- ordered Rb0.5K0.5AuSe0.5S0.5 (Amm2, no. 38), +1% biaxial strain in the (001) plane: SCAN+rVV10 strain energy E_s 0.515 meV atom⁻¹, mean in-plane stress σ_∥ (positive = tensile) 0.319 GPa
- ZrV2C2 (R-3m, no. 166): PET-MAD-S 1.6 (machine-learned potential) (remark: without LO-TO splitting) highest Γ-point phonon frequency 567 cm⁻¹
- In2SbTe (P4/mmm, no. 123): GGA-PBEsol D(E) averaged from about 0.2 eV below to about 0.2 eV above E_F 0.332 states/eV per atom, Fermi-surface average of v_F 10.06 10⁵ m/s, Hill shear modulus 23.89 GPa, VRH Young's modulus 62.39 GPa, single-crystal elastic constant C11 78.77 GPa, single-crystal elastic constant C12 54.19 GPa
- CaCd2As2 (P-3m1, no. 164): GGA-PBEsol Hill shear modulus 31.84 GPa, VRH Young's modulus 80.36 GPa, single-crystal elastic constant C11 110.0 GPa, single-crystal elastic constant C12 39.73 GPa, single-crystal elastic constant C13 31.01 GPa
- YCo2Ge2 (I4/mmm, no. 139): r²SCAN lowest ω_opt(Γ) (< 0 if imaginary) 143.2 cm⁻¹
- ordered CdS0.25Se0.25Te0.5 (R3m, no. 160): r²SCAN+rVV10 calculated band gap 0.46 eV
- ZrV4Mo (F-43m, no. 216): optB88-vdW (remark: doubtful: the average over energy may be far from the value at the Fermi level itself, and can even change the other way) D(E) averaged from about 0.2 eV below to about 0.2 eV above E_F 1.449 states/eV per atom
- Cs2Li4LaAcAs4 (C2/m, no. 12): GGA-PBEsol transverse wave speed c_T in a polycrystalline solid 2.087 km/s, Debye temperature from elastic wave velocities 228.6 K
- NbWCr2 (Fm-3m): GGA-PBEsol single-crystal elastic constant C44 77.50 GPa, ν_H 0.326, isotropic aggregate V_P 5.923 km/s, transverse wave speed c_T in a polycrystalline solid 3.006 km/s, Debye temperature from elastic wave velocities 417.8 K
- Ga7N2P2As3 (R3m, no. 160), +0.75% biaxial strain in the (0001) plane: r²SCAN out-of-plane strain normal to (0001) -0.333 %
- MgCd2Zn2S5 (R3m): r²SCAN hole conductivity effective mass (directional harmonic mean) 0.565 m_e
- ordered W0.5Mo0.5Al (Pm, no. 6): MACE-MPA-0 (machine-learned potential) compression modulus 209 GPa
- AgIn2PSe2 (I-4m2, no. 119), -1% biaxial strain in the (001) plane: HSE (remark: without LO-TO splitting) highest Γ-point phonon frequency 325 cm⁻¹
- CaCu2SiO4 (I-42m, no. 121): HSEsol (remark: without LO-TO splitting) highest Γ-point phonon frequency 902 cm⁻¹
- Pb2TiF8 (C2/m): rVV10 (remark: without LO-TO splitting) highest Γ-point phonon frequency 587 cm⁻¹
- Sr2TaO4 (I4/mmm, no. 139), at 2 GPa: TM cell volume per atom 14.4 Å^3/atom